Crystal, Symmetry, Theory, Heat of formation [eV atom⁻¹]
Zn2SSe, P-4m2, PBE+D3(BJ), -0.76